Task: estimate the r2SCAN and HSE06 result for Cu2OCl2 (Fddd).
Answer: electronic permittivity 3.91, ionic permittivity 1.92, refractive index 1.98, birefringence 0.086, reflectance below the gap 0.108 and electronic polarisability 10.4 Å³ per formula unit

Q: What does r2SCAN+U give for Sr2MnO4 (No. 139)?
A: The isochoric specific heat at 298 K is 0.480 J/(g K).

Q: What does r²SCAN give for Ca5ZnO6 (C2/m)?
A: The volume is 13 Å³/atom.

Task: estimate the HSE06 result for the O 1s core level of mullite-type Bi2Al4O9.
Answer: binding energy from the valence band top 527.24 eV

Task: estimate the r2SCAN+rVV10 result for WMo3Se8 (No. 187).
Answer: compliances at 0 K (S11 + S12) 4.39 1/TPa, compliances at 0 K (S13) -1.03 1/TPa and compliances at 0 K (S33) 21.9 1/TPa

Task: estimate the r2SCAN+U result for ZrVO4 (No. 13).
Answer: mean phonon frequency (Zr) 213 cm-1, mean phonon frequency (V) 324 cm-1 and mean phonon frequency (O) 461 cm-1

Q: What does r2SCAN+SOC give for electrons in Cs3(B12H12)Cl (No. 166)?
A: The highest power factor over relaxation time (with a coefficient of at least 100 microvolt per K, 300 K) is 3.2 ×10¹⁰ W/(m K² s) and the highest power factor over relaxation time (with a coefficient of at least 100 microvolt per K, 600 K) is 15 ×10¹⁰ W/(m K² s).

Q: What does HSE06+SOC give for holes in Ge8Se7S (P-1)?
A: The Seebeck coefficient at 600 K (doping 1e+18 per cm³) is 631 μV/K, the Seebeck coefficient at 600 K (doping 1e+19 per cm³) is 434 μV/K, the Seebeck coefficient at 600 K (doping 1e+20 per cm³) is 242 μV/K and the Seebeck coefficient at 600 K (doping 1e+21 per cm³) is 84 μV/K.